Calculated properties

Formula	Space group	System	Functional	Result
Tl2HgGeTe4	I-42m	-	HISS+SOC	calculated min. direct gap 0.858 eV
Pd2In3	P-3m1, trigonal	Y substitutional on In (YIn) (11-fold site), 1 in every 18 substituted	OFR2	electronic density of states near the Fermi level (within about 0.4 eV) 0.306 states/eV per atom